Relaxed structures from a DFT study of a Ga vacancy near the interface of HfO2 on GaAs(110)

They can include metastable forms and reference structures, such as a clean host or a free molecule. Learned potentials proposed many of the starting structures, and made any amorphous part.

A periodic cell (As48Ga47H4Hf39O78, charge +1), relaxed in r2SCAN:
216
Lattice="11.3358 0 0 0 12.0234 0 -0.0142 0.5917 27.5038" pbc="T T T"
Ga 8.167 2.298 0.103
As 1.219 0.132 0.305
As 6.849 4.394 0.298
Ga 2.805 2.07 0.446
As 1.294 4.055 0.445
Ga 8.647 10.391 0.439
Ga 8.46 6.18 0.605
Ga 2.621 10.171 0.572
As 1.266 8.094 0.737
As 7.29 8.336 0.651
Ga 2.594 6.041 0.823
Ga 5.813 0.219 2.197
As 9.767 2.226 2.216
Ga 11.308 0.276 2.391
As 4.282 2.158 2.426
Ga 5.633 4.224 2.44
As 4.27 10.265 2.381
Ga 11.291 4.113 2.47
As 9.907 6.155 2.544
Ga 5.653 8.259 2.503
As 9.91 10.295 2.519
As 4.261 6.242 2.566
Ga 11.161 8.232 2.652
As 7.071 0.216 4.343
Ga 8.478 2.226 4.333
As 1.415 0.271 4.404
As 1.454 4.19 4.424
Ga 8.442 10.235 4.448
Ga 2.815 10.293 4.401
Ga 2.922 2.208 4.454
As 7.01 4.219 4.488
Ga 8.427 6.207 4.47
As 1.371 8.242 4.526
As 7.041 8.223 4.508
Ga 2.835 6.226 4.594
Ga 0.034 0.219 6.42
Ga 5.724 0.232 6.377
As 9.921 2.221 6.353
Ga 0.066 4.207 6.431
As 9.938 6.243 6.425
As 4.279 10.236 6.386
As 9.929 10.2 6.418
As 4.282 2.218 6.486
Ga 5.581 4.3 6.531
Ga 5.641 8.181 6.523
As 4.067 6.31 6.722
As 0.103 8.241 6.657
Ga 8.521 2.186 8.372
As 7.111 4.208 8.447
As 1.471 4.259 8.427
As 7.173 12.153 8.356
As 1.39 0.252 8.489
Ga 2.884 2.245 8.489
Ga 8.556 6.205 8.495
As 7.12 8.204 8.478
Ga 8.628 10.142 8.529
Ga 3.113 10.605 8.457
Ga 2.495 6.496 8.878
As 9.989 2.123 10.344
Ga 0.498 7.848 10.289
Ga 0.064 4.11 10.391
Ga 5.652 4.183 10.443
As 10.018 6.14 10.444
As 10.246 9.942 10.398
Ga 5.748 12.182 10.351
As 4.286 2.141 10.487
Ga 5.696 8.188 10.471
As 4.243 10.188 10.523
As 4.271 6.205 10.591
Ga 0.037 12.122 10.571
As 7.388 12.086 12.178
Ga 8.517 2.228 12.261
As 1.571 4.151 12.341
As 7.072 4.167 12.421
Ga 8.45 6.181 12.35
As 7.095 8.199 12.448
Ga 8.741 10.007 12.401
Ga 2.943 2.106 12.593
As 1.514 8.054 12.578
Ga 2.742 10.169 12.551
As 1.396 12.205 12.654
Ga 3.048 6.123 12.752
Ga 5.763 12.014 13.908
As 10.041 2.322 14.206
Ga 0.036 4.477 14.158
As 9.705 6.21 14.412
Ga 11.205 8.166 14.409
As 4.218 10.183 14.417
As 4.446 1.994 14.513
Ga 5.755 4.126 14.525
Ga 5.728 8.215 14.523
Ga 11.136 12.211 14.638
As 9.822 10.165 14.65
As 4.396 6.144 14.818
H 8.995 2.382 15.3
O 1.216 5.068 15.416
O 6.548 11.666 15.584
H 6.689 8.475 15.721
O 7.063 4.104 15.957
O 0.422 8.01 16.313
O 0.092 0.715 16.516
Hf 4.389 11.941 16.61
Hf 8.355 5.614 16.748
Hf 1.567 6.254 16.845
O 8.687 7.883 17.214
O 9.083 3.819 17.326
Hf 10.264 9.057 17.33
O 3.098 1.208 17.447
O 6.554 6.292 17.433
Hf 7.252 11.603 17.384
O 5.873 1.189 17.456
O 2.753 10.764 17.47
Hf 6.939 2.864 17.625
O 3.241 7.497 17.624
O 8.551 1.307 17.704
Hf 10.406 2.334 17.654
O 2.893 4.925 17.733
O 5.103 3.78 17.838
O 5.392 10.512 17.763
O 9 10.652 17.805
O 0.214 5.518 18.03
Hf 4.648 5.948 17.992
Hf 1.316 12.197 18.058
O 1.097 2.471 18.205
Hf 3.223 3.026 18.392
Hf 3.719 9.303 18.471
O 0.086 10.425 18.671
O 8.727 5.955 18.759
Hf 7.433 7.574 18.931
O 10.657 7.937 19.049
O 10.832 0.942 19.142
O 5.288 7.762 19.224
O 7.264 11.797 19.492
Hf 10.559 5.927 19.647
Hf 9.339 11.704 19.594
O 7.166 3.226 19.662
O 10.435 3.47 19.687
O 2.167 9.075 19.86
O 7.704 9.281 19.885
O 1.951 0.679 19.984
O 4.357 2.146 20.043
O 4.926 5.23 19.977
O 2.262 3.75 20.065
O 4.216 10.376 20.213
Hf 0.732 2.411 20.446
Hf 0.176 9.162 20.369
Hf 6.289 10.487 20.648
O 7.256 6.827 20.829
Hf 8.787 3.398 20.933
O 8.942 1.258 20.974
Hf 5.539 3.461 20.969
O 0.68 6.387 21.044
O 10.138 10.606 21.081
Hf 3.503 0.593 21.247
O 9.417 5.288 21.237
Hf 5.263 6.799 21.254
O 3.293 7.069 21.455
Hf 2.273 5.165 21.565
O 5.435 12.11 21.619
O 10.052 8.039 21.679
Hf 3.131 9.168 21.737
O 5.294 8.831 21.879
O 0.169 1.282 22.096
O 0.894 3.701 22.125
O 7.222 4.339 22.121
O 1.146 8.923 22.234
O 4.115 4.283 22.251
O 7.539 10.856 22.348
O 2.895 1.871 22.59
Hf 8.183 6.264 22.58
O 3.064 11.062 22.573
O 5.937 2.318 22.719
Hf 9.2 9.578 22.731
Hf 9.666 0.899 22.865
O 9.322 2.993 22.864
Hf 0.204 7.25 23.061
O 5.872 6.507 23.18
O 7.748 8.268 23.34
O 1.781 5.895 23.39
Hf 6.262 12.272 23.415
O 9.996 6.056 23.624
Hf 0.943 2.422 23.754
O 10.039 11.143 23.796
Hf 5.811 8.654 23.91
O 3.53 8.825 23.949
Hf 4.221 3.045 23.964
Hf 7.589 3.185 24.006
O 7.913 1.139 24.06
O 10.257 8.603 24.178
O 5.538 10.603 24.316
O 4.588 0.959 24.497
O 7.812 5.325 24.484
O 10.708 1.454 24.622
Hf 3.414 11.387 24.562
O 1.716 12.44 24.678
O 2.424 3.218 24.849
O 3.997 5.056 24.794
O 0.18 4.226 24.907
O 5.914 3.54 25.023
Hf 5.812 5.691 25.187
O 0.88 7.279 25.18
Hf 2.026 5.259 25.295
O 0.951 9.874 25.35
Hf 9.811 5.093 25.383
Hf 11.293 11.677 25.395
O 5.68 7.628 25.564
Hf 2.552 8.541 25.666
O 8.801 3.384 25.807
Hf 10.721 8.581 26.08
O 3.4 10.322 26.329
O 3.1 6.781 26.457
O 9.714 6.796 26.568
O 9.98 10.434 26.594
H 3.864 2.634 26.815
H 6.361 8.883 26.97
As 6.989 0.732 27.494

A periodic cell (As48Ga47H4Hf39O78, net moment 1 μB), relaxed in r2SCAN:
216
Lattice="11.3358 0 0 0 12.0234 0 -0.0142 0.5917 27.5038" pbc="T T T"
As 7.202 0.047 0.061
Ga 8.24 2.265 0.132
As 1.256 0.113 0.318
As 6.985 4.411 0.323
Ga 2.835 2.056 0.431
As 1.335 4.053 0.442
Ga 2.691 10.159 0.541
Ga 8.874 10.312 0.633
Ga 8.649 6.18 0.737
As 7.432 8.312 0.686
Ga 2.654 6.046 0.762
As 1.317 8.102 0.767
Ga 5.894 0.185 2.188
As 9.814 2.179 2.193
As 4.339 10.261 2.328
Ga 11.319 0.211 2.414
As 4.332 2.125 2.406
Ga 5.682 4.189 2.407
Ga 11.266 4.114 2.461
As 4.326 6.226 2.474
Ga 5.716 8.252 2.459
As 10.189 6.306 2.635
As 10.239 10.065 2.682
Ga 0.844 8.233 3.238
Ga 2.687 10.14 4.206
As 7.117 0.133 4.343
Ga 8.493 2.163 4.282
Ga 2.63 6.326 4.293
As 1.424 0.244 4.406
Ga 2.939 2.168 4.426
As 1.45 4.146 4.38
As 7.098 4.19 4.417
Ga 8.537 6.192 4.419
Ga 8.569 10.174 4.441
As 7.105 8.197 4.473
As 9.891 2.185 6.324
As 4.123 6.25 6.335
As 4.119 10.165 6.291
Ga 5.628 12.145 6.3
Ga 0.025 0.194 6.428
Ga 0.033 4.173 6.372
Ga 5.604 4.232 6.371
As 0.049 8.184 6.353
Ga 5.605 8.21 6.409
As 4.274 2.172 6.454
As 9.885 6.195 6.509
As 9.902 10.179 6.542
Ga 8.436 2.191 8.31
As 7.046 12.169 8.323
Ga 2.831 2.17 8.445
As 1.424 4.183 8.374
As 7.008 4.209 8.402
Ga 2.816 6.194 8.41
As 7.005 8.211 8.442
Ga 2.787 10.224 8.361
As 1.375 0.196 8.478
Ga 8.427 6.211 8.492
As 1.344 8.19 8.482
Ga 8.468 10.176 8.541
As 9.901 2.212 10.298
Ga 5.618 12.185 10.315
Ga 0.014 4.194 10.353
Ga 5.574 4.195 10.418
Ga 5.587 8.242 10.441
As 4.124 10.211 10.421
As 4.199 2.161 10.472
As 4.188 6.226 10.469
As 9.871 6.168 10.459
Ga 11.293 8.152 10.538
As 9.934 10.18 10.526
Ga 11.307 12.228 10.527
Ga 8.438 2.286 12.231
As 7.216 12.19 12.191
As 1.467 4.173 12.322
As 6.97 4.207 12.425
Ga 8.33 6.223 12.369
As 6.968 8.24 12.444
As 1.406 8.127 12.545
Ga 8.513 10.136 12.519
Ga 2.685 10.227 12.473
Ga 2.869 2.142 12.579
Ga 2.916 6.149 12.612
As 1.312 12.249 12.627
Ga 5.63 12.121 13.936
Ga 11.273 4.492 14.15
As 9.955 2.338 14.186
As 9.631 6.249 14.406
Ga 11.139 8.201 14.418
As 4.107 10.246 14.391
Ga 5.65 4.176 14.531
Ga 5.585 8.253 14.496
As 4.295 2.08 14.571
Ga 11.08 12.238 14.633
As 4.229 6.195 14.72
As 9.754 10.198 14.688
H 8.894 2.41 15.261
O 1.104 5.036 15.438
O 6.458 11.689 15.59
H 6.543 8.468 15.71
O 6.996 4.143 15.952
O 0.383 8.02 16.308
O 0.068 0.735 16.509
Hf 4.356 11.932 16.622
Hf 8.31 5.63 16.74
Hf 1.561 6.253 16.813
O 8.648 7.905 17.219
O 9.061 3.835 17.294
Hf 10.232 9.073 17.346
O 6.514 6.316 17.435
Hf 7.231 11.631 17.377
O 3.074 1.196 17.477
O 5.844 1.21 17.463
O 2.725 10.758 17.487
Hf 6.915 2.88 17.619
O 3.234 7.497 17.637
O 8.515 1.331 17.671
Hf 10.379 2.344 17.654
O 2.888 4.924 17.696
O 5.367 10.52 17.767
O 8.98 10.678 17.815
O 5.086 3.796 17.862
Hf 4.632 5.953 18.038
O 0.246 5.556 18.063
Hf 1.284 12.199 18.063
O 1.071 2.473 18.207
Hf 3.203 3.029 18.385
Hf 3.704 9.303 18.487
O 8.71 5.959 18.748
O 0.069 10.422 18.683
Hf 7.415 7.583 18.944
O 10.796 0.937 19.133
O 10.613 7.953 19.07
O 5.278 7.773 19.246
O 7.243 11.803 19.483
Hf 9.316 11.694 19.624
O 7.161 3.231 19.659
O 10.412 3.469 19.676
Hf 10.546 5.946 19.651
O 2.157 9.077 19.874
O 7.706 9.296 19.879
O 1.928 0.684 19.987
O 4.344 2.152 20.039
O 4.928 5.244 19.989
O 2.251 3.761 20.052
O 4.213 10.373 20.224
Hf 0.718 2.419 20.444
Hf 0.169 9.158 20.39
Hf 6.285 10.486 20.659
O 7.257 6.839 20.844
Hf 8.778 3.402 20.944
O 8.931 1.256 20.986
Hf 5.534 3.457 20.971
O 0.673 6.403 21.048
O 10.142 10.606 21.103
Hf 3.496 0.594 21.239
O 9.417 5.293 21.241
Hf 5.268 6.795 21.293
O 3.295 7.071 21.458
Hf 2.262 5.174 21.566
O 5.433 12.117 21.614
O 10.054 8.046 21.713
Hf 3.135 9.167 21.754
O 5.304 8.829 21.887
O 0.169 1.286 22.093
O 0.893 3.701 22.118
O 7.226 4.352 22.128
O 4.115 4.293 22.242
O 1.149 8.927 22.249
O 7.554 10.867 22.339
O 2.908 1.872 22.585
Hf 8.195 6.273 22.597
O 3.062 11.065 22.567
O 5.944 2.329 22.712
Hf 9.211 9.581 22.772
Hf 9.676 0.896 22.882
O 9.333 2.995 22.862
Hf 0.215 7.261 23.096
O 5.882 6.512 23.208
O 1.784 5.894 23.39
O 7.753 8.277 23.355
Hf 6.274 12.285 23.406
O 10.008 6.058 23.636
Hf 0.953 2.423 23.758
O 10.045 11.147 23.824
Hf 5.809 8.656 23.934
O 3.553 8.821 23.949
Hf 4.244 3.052 23.968
Hf 7.616 3.195 24.03
O 7.922 1.147 24.062
O 10.27 8.605 24.221
O 5.554 10.614 24.294
O 4.612 0.97 24.498
O 7.825 5.338 24.499
O 10.724 1.452 24.626
Hf 3.428 11.401 24.554
O 1.732 12.455 24.67
O 2.442 3.218 24.836
O 4.032 5.04 24.785
O 0.196 4.223 24.902
O 5.939 3.535 25.039
Hf 5.837 5.694 25.229
O 0.918 7.287 25.194
Hf 2.055 5.251 25.299
Hf 9.836 5.093 25.402
O 0.996 9.878 25.36
Hf -0.009 11.677 25.423
O 5.708 7.636 25.59
Hf 2.593 8.547 25.702
O 8.83 3.378 25.796
Hf 10.771 8.575 26.129
O 3.47 10.339 26.292
O 3.162 6.754 26.397
O 9.795 6.778 26.6
O 10.067 10.433 26.637
H 3.89 2.617 26.791
H 6.599 8.908 26.935

A periodic cell (As48Ga47H4Hf39O78, charge +1, net moment 2 μB), relaxed in r2SCAN:
216
Lattice="11.3358 0 0 0 12.0234 0 -0.0142 0.5917 27.5038" pbc="T T T"
As 7.045 0.102 0.005
Ga 8.193 2.27 0.108
As 1.245 0.102 0.312
As 6.887 4.381 0.296
Ga 2.832 2.03 0.433
As 1.34 4.032 0.451
Ga 8.694 10.363 0.49
Ga 8.505 6.163 0.641
Ga 2.648 10.14 0.584
As 7.33 8.314 0.657
Ga 2.62 6.033 0.81
As 1.272 8.079 0.765
Ga 5.843 0.161 2.199
As 9.817 2.178 2.188
Ga 0.018 0.22 2.412
As 4.302 2.117 2.425
Ga 5.643 4.178 2.412
As 4.288 10.232 2.393
Ga 11.307 4.086 2.46
As 4.298 6.224 2.532
Ga 5.696 8.24 2.506
As 9.963 6.15 2.569
As 9.966 10.242 2.563
Ga 11.292 8.199 2.803
As 7.094 0.171 4.349
Ga 8.521 2.152 4.285
As 1.438 0.213 4.431
Ga 2.922 2.155 4.439
As 1.479 4.17 4.404
As 7.073 4.154 4.417
Ga 2.816 10.17 4.42
Ga 2.81 6.25 4.509
Ga 8.48 6.159 4.496
As 7.112 8.208 4.494
Ga 8.546 10.207 4.536
As 1.338 8.227 4.814
As 9.92 2.185 6.326
Ga 0.014 0.14 6.44
Ga 5.699 0.163 6.358
Ga 0.057 4.171 6.385
Ga 5.687 4.167 6.436
As 4.256 10.219 6.418
As 4.279 2.176 6.469
As 4.277 6.198 6.479
As 9.929 6.159 6.459
Ga 5.681 8.21 6.469
As 10.034 10.108 6.472
Ga 8.528 2.179 8.345
As 1.368 8.2 8.342
As 7.14 12.184 8.332
As 1.469 4.199 8.377
As 7.098 4.196 8.434
Ga 2.811 10.179 8.41
As 1.415 0.19 8.475
Ga 2.855 2.162 8.465
Ga 2.845 6.225 8.466
Ga 8.527 6.212 8.465
As 7.102 8.222 8.464
Ga 8.605 10.164 8.461
As 9.979 2.21 10.325
Ga 5.69 12.168 10.321
Ga 0.07 4.201 10.359
Ga 5.63 4.183 10.429
As 9.941 6.186 10.449
Ga 5.655 8.238 10.446
As 4.187 10.211 10.446
As 4.257 2.155 10.465
As 4.25 6.229 10.498
Ga 0.071 8.148 10.452
As 9.998 10.171 10.497
Ga 0.037 12.207 10.531
Ga 8.494 2.28 12.24
As 7.276 12.184 12.194
As 1.532 4.176 12.318
As 7.027 4.207 12.424
Ga 8.394 6.22 12.358
As 7.027 8.237 12.449
As 1.45 8.122 12.527
Ga 8.578 10.123 12.502
Ga 2.739 10.206 12.485
Ga 2.921 2.13 12.581
Ga 2.974 6.152 12.638
As 1.369 12.238 12.633
Ga 5.676 12.093 13.934
Ga -0.003 4.497 14.143
As 10.013 2.344 14.187
As 9.672 6.238 14.404
Ga 11.176 8.192 14.408
As 4.157 10.227 14.401
Ga 5.695 4.169 14.525
Ga 5.648 8.244 14.506
As 4.356 2.068 14.553
Ga 11.122 12.237 14.631
As 4.295 6.191 14.734
As 9.799 10.195 14.669
H 8.97 2.409 15.283
O 1.168 5.071 15.414
O 6.49 11.683 15.59
H 6.607 8.474 15.714
O 7.017 4.138 15.949
O 0.397 8.026 16.305
O 0.074 0.735 16.509
Hf 4.364 11.938 16.624
Hf 8.323 5.633 16.741
Hf 1.556 6.262 16.831
O 8.658 7.898 17.211
O 9.056 3.834 17.308
Hf 10.239 9.069 17.338
O 6.52 6.312 17.431
Hf 7.235 11.629 17.383
O 3.074 1.206 17.462
O 5.847 1.207 17.461
O 2.728 10.764 17.48
Hf 6.916 2.881 17.619
O 3.23 7.499 17.627
O 8.521 1.327 17.678
Hf 10.381 2.347 17.655
O 2.88 4.929 17.711
O 5.084 3.795 17.849
O 5.368 10.523 17.771
O 8.979 10.668 17.806
O 0.213 5.538 18.034
Hf 4.631 5.952 18.023
Hf 1.288 12.203 18.061
O 1.074 2.475 18.207
Hf 3.2 3.032 18.389
Hf 3.698 9.306 18.481
O 0.061 10.428 18.68
O 8.706 5.963 18.75
Hf 7.413 7.584 18.936
O 10.801 0.942 19.133
O 10.627 7.944 19.055
O 5.271 7.773 19.236
O 7.247 11.803 19.487
Hf 10.541 5.934 19.645
Hf 9.322 11.696 19.609
O 7.151 3.23 19.658
O 10.412 3.471 19.677
O 2.149 9.076 19.867
O 7.696 9.291 19.882
O 1.926 0.683 19.987
O 4.335 2.15 20.042
O 4.911 5.239 19.985
O 2.243 3.759 20.058
O 4.199 10.377 20.22
Hf 0.714 2.416 20.446
Hf 0.159 9.158 20.38
Hf 6.274 10.49 20.65
O 7.243 6.834 20.833
Hf 8.77 3.398 20.935
O 8.928 1.255 20.978
Hf 5.523 3.458 20.971
O 0.663 6.394 21.043
O 10.128 10.605 21.094
Hf 3.485 0.593 21.246
O 9.403 5.289 21.232
Hf 5.252 6.802 21.272
O 3.28 7.072 21.458
Hf 2.256 5.17 21.566
O 5.422 12.114 21.615
O 10.039 8.041 21.694
Hf 3.118 9.169 21.746
O 5.285 8.833 21.884
O 0.157 1.284 22.095
O 0.881 3.701 22.123
O 7.211 4.342 22.12
O 4.101 4.286 22.248
O 1.134 8.924 22.242
O 7.529 10.856 22.344
O 2.885 1.872 22.589
Hf 8.176 6.266 22.583
O 3.054 11.064 22.577
O 5.925 2.321 22.715
Hf 9.191 9.578 22.75
Hf 9.659 0.897 22.873
O 9.314 2.994 22.862
Hf 0.195 7.253 23.076
O 5.864 6.508 23.19
O 7.738 8.268 23.348
O 1.769 5.894 23.39
Hf 6.253 12.274 23.411
O 9.988 6.053 23.623
Hf 0.936 2.42 23.756
O 10.029 11.143 23.808
Hf 5.8 8.654 23.92
O 3.525 8.821 23.95
Hf 4.215 3.046 23.966
Hf 7.585 3.185 24.011
O 7.903 1.139 24.058
O 10.248 8.601 24.197
O 5.532 10.606 24.312
O 4.584 0.961 24.496
O 7.804 5.327 24.485
O 10.704 1.451 24.625
Hf 3.409 11.388 24.568
O 1.711 12.441 24.676
O 2.418 3.216 24.849
O 3.996 5.05 24.792
O 0.175 4.225 24.913
O 5.91 3.536 25.025
Hf 5.809 5.688 25.2
O 0.88 7.277 25.187
Hf 2.025 5.256 25.298
Hf 9.804 5.089 25.383
O 0.955 9.871 25.36
Hf 11.295 11.673 25.407
O 5.675 7.627 25.572
Hf 2.555 8.541 25.676
O 8.799 3.374 25.798
Hf 10.728 8.574 26.101
O 3.414 10.315 26.325
O 3.108 6.773 26.441
O 9.734 6.778 26.579
O 10.001 10.431 26.611
H 3.89 2.602 26.8
H 6.421 8.861 26.961

A periodic cell (As48Ga47H4Hf39O78, net moment 3 μB), relaxed in r2SCAN:
216
Lattice="11.3358 0 0 0 12.0234 0 -0.0142 0.5917 27.5038" pbc="T T T"
As 7.047 0.11 0.005
Ga 8.203 2.274 0.121
As 1.246 0.108 0.309
As 6.89 4.383 0.293
Ga 2.83 2.047 0.436
As 1.324 4.043 0.44
Ga 8.695 10.375 0.501
Ga 8.502 6.171 0.641
Ga 2.652 10.15 0.587
As 7.331 8.324 0.658
Ga 2.617 6.037 0.812
As 1.274 8.085 0.757
Ga 5.839 0.174 2.206
As 9.818 2.18 2.195
Ga 0.017 0.224 2.414
As 4.298 2.122 2.421
Ga 5.642 4.185 2.417
As 4.29 10.237 2.393
Ga 11.303 4.095 2.467
As 4.298 6.224 2.528
Ga 5.693 8.246 2.511
As 9.958 6.156 2.567
As 9.964 10.246 2.569
Ga 11.286 8.208 2.801
Ga 8.512 2.16 4.296
As 1.435 0.21 4.432
As 7.089 0.171 4.351
Ga 2.915 2.158 4.443
As 1.475 4.166 4.406
As 7.077 4.155 4.416
Ga 2.813 10.18 4.425
Ga 2.809 6.249 4.513
Ga 8.476 6.168 4.502
As 7.112 8.213 4.494
Ga 8.538 10.225 4.548
As 1.352 8.216 4.788
As 9.924 2.175 6.329
Ga 5.693 0.173 6.363
Ga 0.041 4.176 6.387
Ga 5.685 4.174 6.437
As 4.258 10.217 6.419
Ga 11.329 12.16 6.438
As 4.278 2.176 6.47
As 4.284 6.189 6.476
As 9.938 6.172 6.457
Ga 5.677 8.211 6.47
As 10.041 10.082 6.467
Ga 8.521 2.185 8.344
As 7.137 12.182 8.34
As 1.467 4.193 8.375
As 7.104 4.195 8.434
As 1.404 8.186 8.379
Ga 2.813 10.193 8.41
Ga 8.599 10.178 8.443
As 1.41 0.184 8.47
Ga 2.846 2.163 8.463
Ga 2.853 6.215 8.464
Ga 8.525 6.218 8.46
As 7.104 8.223 8.463
As 9.979 2.206 10.326
Ga 5.686 12.178 10.32
Ga 0.067 4.202 10.356
Ga 5.632 4.185 10.428
As 9.94 6.184 10.448
Ga 5.654 8.242 10.443
As 4.191 10.212 10.449
As 4.253 2.156 10.467
As 4.257 6.223 10.503
Ga 0.067 8.152 10.452
As 9.999 10.165 10.49
Ga 0.031 12.207 10.524
Ga 8.495 2.28 12.239
As 7.275 12.182 12.199
As 1.528 4.176 12.322
As 7.03 4.203 12.428
Ga 8.393 6.221 12.354
As 7.028 8.236 12.45
As 1.453 8.121 12.53
Ga 8.58 10.124 12.487
Ga 2.74 10.21 12.482
Ga 2.918 2.135 12.576
Ga 2.973 6.154 12.636
As 1.37 12.237 12.629
Ga 5.673 12.102 13.931
Ga -0.006 4.495 14.144
As 10.014 2.339 14.194
As 9.673 6.24 14.407
Ga 11.181 8.196 14.403
As 4.154 10.231 14.405
Ga 5.694 4.17 14.522
Ga 5.649 8.251 14.504
As 4.348 2.07 14.56
Ga 11.129 12.233 14.623
As 4.295 6.192 14.742
As 9.8 10.194 14.673
H 8.968 2.398 15.287
O 1.161 5.057 15.426
O 6.486 11.688 15.594
H 6.601 8.478 15.721
O 7.021 4.14 15.953
O 0.402 8.024 16.309
O 0.08 0.733 16.513
Hf 4.368 11.941 16.617
Hf 8.328 5.63 16.736
Hf 1.561 6.262 16.825
O 8.661 7.904 17.213
O 9.065 3.834 17.307
Hf 10.242 9.074 17.33
O 6.527 6.314 17.432
Hf 7.236 11.629 17.383
O 3.082 1.205 17.47
O 5.853 1.21 17.465
O 2.731 10.765 17.48
Hf 10.389 2.345 17.646
Hf 6.922 2.883 17.619
O 3.234 7.503 17.631
O 8.528 1.327 17.684
O 2.886 4.931 17.714
O 5.372 10.526 17.774
O 8.981 10.67 17.81
O 5.09 3.797 17.851
O 0.226 5.542 18.043
Hf 4.635 5.957 18.016
Hf 1.295 12.205 18.06
O 1.08 2.479 18.206
Hf 3.208 3.035 18.388
Hf 3.703 9.31 18.48
O 8.713 5.964 18.747
O 0.066 10.432 18.679
Hf 7.42 7.585 18.933
O 10.808 0.947 19.133
O 10.629 7.949 19.055
O 5.277 7.775 19.235
O 7.25 11.805 19.49
Hf 10.546 5.94 19.645
Hf 9.326 11.702 19.606
O 7.156 3.234 19.659
O 10.417 3.476 19.678
O 2.152 9.081 19.867
O 7.697 9.292 19.883
O 1.931 0.685 19.988
O 4.342 2.153 20.043
O 4.917 5.243 19.983
O 2.251 3.761 20.058
O 4.204 10.378 20.221
Hf 0.718 2.421 20.443
Hf 0.162 9.162 20.378
Hf 6.279 10.491 20.65
O 7.249 6.836 20.832
Hf 8.776 3.402 20.935
O 8.931 1.26 20.977
Hf 5.528 3.463 20.972
O 0.668 6.398 21.044
O 10.131 10.61 21.093
Hf 3.49 0.597 21.246
O 9.407 5.294 21.233
Hf 5.258 6.805 21.27
O 3.286 7.075 21.456
Hf 2.26 5.175 21.566
O 5.424 12.114 21.617
O 10.043 8.046 21.693
Hf 3.122 9.172 21.747
O 5.289 8.836 21.884
O 0.161 1.288 22.091
O 0.883 3.706 22.119
O 7.217 4.345 22.122
O 4.106 4.29 22.248
O 1.137 8.927 22.24
O 7.534 10.86 22.344
O 2.889 1.878 22.586
Hf 8.178 6.269 22.585
O 3.055 11.068 22.575
O 5.928 2.323 22.712
Hf 9.196 9.581 22.751
Hf 9.664 0.898 22.871
O 9.32 2.996 22.86
Hf 0.199 7.257 23.078
O 5.869 6.51 23.188
O 7.741 8.273 23.348
O 1.774 5.897 23.39
Hf 6.256 12.278 23.412
O 9.991 6.057 23.624
Hf 0.937 2.426 23.755
O 10.031 11.147 23.807
Hf 5.8 8.654 23.922
Hf 4.22 3.049 23.966
Hf 7.596 3.189 24.016
O 3.527 8.825 23.95
O 7.908 1.142 24.054
O 10.254 8.605 24.196
O 5.536 10.608 24.309
O 4.585 0.963 24.494
O 7.809 5.331 24.487
O 10.707 1.454 24.622
Hf 3.409 11.389 24.568
O 1.715 12.448 24.671
O 2.421 3.222 24.841
O 4.003 5.05 24.795
O 0.177 4.228 24.903
O 5.916 3.536 25.022
Hf 5.816 5.688 25.208
O 0.882 7.282 25.183
Hf 2.029 5.26 25.301
Hf 9.811 5.094 25.388
O 0.959 9.879 25.351
Hf 11.3 11.678 25.412
O 5.679 7.627 25.572
Hf 2.554 8.545 25.683
O 8.807 3.378 25.794
Hf 10.729 8.582 26.106
O 3.418 10.321 26.322
O 3.111 6.776 26.436
O 9.735 6.788 26.575
O 10.005 10.437 26.609
H 3.879 2.618 26.792
H 6.42 8.89 26.963
